| formula | space group | system | functional | remark | near-Fermi-level density of states (DOS, window half-width ≈ 0.2 eV) [states/eV per atom] |
|---|---|---|---|---|---|
| TiMg(110) | Pm-3m | slab thickness = 11.8 Å | PW91 | - | 1.508 |
| monoclinic CoGe(100) | - | slab thickness = 11.6 Å | LDA | doubtful: the average over energy may be far from the value at the Fermi level itself, and can even change the other way | 0.757 |
| B11 TiAg(110) | P4/nmm | slab thickness = 8.1 Å | r2SCAN | - | 1.098 |
| Al2Cu | P2/m | - | PBEsol | - | 0.289 |
| AgCu | - | (001) film, ~9 Å thick, outermost Ag replaced by In | optB86b-vdW | - | 0.335 |
| WSiGe(010) | Pmmn | slab thickness = 12.1 Å | revPBE | - | 0.640 |
| Rb2SbCl6 | Fm-3m | (111) surface, 5.8 Å film | r2SCAN | - | 0.397 |
| Lu2InAl2As | Amm2 | - | PBE+D3 | - | 0.301 |
| Cu2Zn(100) | I4/mmm | slab thickness = 3.9 Å | PBEsol | - | 0.356 |
| ZrMoN2(11-20) | P-6m2 | slab thickness = 8.8 Å | PBEsol | - | 0.502 |
| HfZrS2Te2 | Pm | sheet, 1 layer | LDA | doubtful | 0.207 |
| CaMnCoP2(100) | I-4m2 | slab thickness = 5.7 Å | PBEsol | doubtful | 0.886 |
| hexagonal close-packed Ag(0001) | - | slab thickness = 9.4 Å | LDA | - | 0.300 |
| Ni2GeSi | Pmc2_1 | - | LDA | - | 0.256 |
| TiNiSi2 | Pmn21 | (100) surface, 7.6 Å film | PBEsol | - | 0.462 |
| NbSSe | P-3m1 | sheet, 2 layers | LDA | - | 0.873 |